| formula | symmetry | theory | L* | a* (CIELAB colour) | CIE b* | CIELAB chroma C* |
|---|---|---|---|---|---|---|
| GaAlSn | #216 | r2SCAN | 96 | -3 | 7 | 8 |